formula; symmetry; functional; cell volume per atom [Å³/atom]
Zn5Ag; P4/mmm, tetragonal; HSE06; 15.4
NbAu; Pmma, orthorhombic; r2SCAN+SOC; 17.2
Ga5Al2As4Sb3; R3m, rhombohedral; r2SCAN+D4+SOC; 25.1
MgPdCuGa; F-43m, cubic; MACE-MPA-0 (machine-learned potential); 14.9